| compound | space group | case | functional | remark | result |
|---|---|---|---|---|---|
| alpha-quartz silicon(IV) oxide | - | (S_O–Zr_Si) defect complex, net magnetization 1 μB (q = +1), 0 μB (q = 0) | DD-r2SCAN | it has rearranged away from the named sites; one vibration describes it poorly; such barriers missed their lab check, and real ones can be far lower | classical h⁺ capture barrier (CCD curve crossing, q_initial = 0) 1.96 eV; Marcus-theory energy barrier to hole capture, initial charge 0 0.84 eV |
| Si(100)-(2×1), with one Cl on each dimer atom | - | etch step Cl(g) → Cl (on its neighbour Si), with none of the surface's bonds parted (the first reaction of Cl• near the Si-Si back bond of (*Si)2(*SiCl)SiCl; doped with As; As in place of a subsurface Si, two bonds from the site), 1.18 nm² cell | r2SCAN+rVV10 | this method missed its lab check on barriers; a lower path may exist; another bond may react more easily; semilocal DFT tends to lower or remove radicals' barriers; the etchant has already bound at the start; the product is barely a minimum; the saddle covers only part of the step; the saddle may be that of another motion | reverse activation energy 0.02 eV |
| a-In–Ga–Zn–O with cation ratio In:Ga:Zn = 1:4:1 | - | Ga atom (bonded to 5 O at 1.85 to 2.04 Å), defect-free, melt-quenched sample 5 | HSE06 on r2SCAN geometries | such values missed their lab check; a learned potential made the glass | ⁷¹Ga C_Q -15.0 MHz |
| acid dissociation [Co(C2H3N3)2(H2O)4]²⁺ ⇌ [Co(C2H2N3)(C2H3N3)(H2O)4]⁺ + H⁺ in water | - | ligand, in any protonation state: 1,2,4-triazole | ωB97M-V/SMD//B3LYP-D4 with no outer waters and a literature proton hydration energy | this method missed its lab check; the method's mean absolute error on like measurements is 4.1 log units | acid ionization constant (pK_a) at 25 °C 4.9; standard molar Gibbs energy of reaction at 25 °C 27.8 kJ mol⁻¹ |
| amorphous In-Zn-O with In:Zn = 1:3 | - | O atom (bonded to 2 In and 2 Zn; 3.69 Å from the defect) at interstitial H (charge +1; as a hydroxyl; nearest metals Zn at 2.4 Å, Zn at 2.5 Å, In at 2.6 Å, In at 2.7 Å and In at 2.7 Å) | r²SCAN | not checked against measurements; a learned potential made the glass; without the cell's charged background, about 0.2 eV higher per unit of positive charge; with the core hole its sign may differ | O 1s BE shift (initial state only) vs. mean O BE of the defect-free film -0.01 eV; initial-state O 1s core-level binding energy shift relative to the same atom in the defect-free structure 0.24 eV |
| hexagonal lanthanum sesquioxide | P-3m1 | C_O center, M_tot = 0 μ_B at q = +6, M_tot = 1 μ_B at q = +5, metastable state at q = +5 | HSE06 | it has rearranged away from the named sites; one charge is never the lowest (negative U); an unsure charge correction; the host also self-traps holes; such energies were too low in their lab check | vertical emission energy for recombination of a valence band hole with the defect in charge state +5 2.31 eV; vertical photoionization energy for hole emission from charge state +6 4.61 eV |
| hafnium replacing one aluminum atom in the outermost layer of the (110) surface of RuAl terminated by aluminum and ruthenium | - | - | RPBE on rescaled rev-vdW-DF2 geometries | the same calculation in rev-vdW-DF2 missed its lab check on pure metals | substitutional formation energy E_form (Hf supplied by solid hafnium, Al removed to solid aluminum) -0.48 eV; solute segregation energy (zero at the corresponding site 4.2 Å deep, negative where this site is more stable) -0.14 eV |
| clean InAs(110) | - | etch step *InCl + HCl(g) → *InCl-Cl + H (on 1 As), where Cl is shared with In (HCl splitting its H-Cl bond; once the site has reacted with 1 HCl), periodic slab with a lateral area of 1.57 nm² | r2SCAN+rVV10 | charges from the smooth valence density | summed Bader partial charge of the atoms supplied by the gas (after reaction, before product desorption) -0.86 e |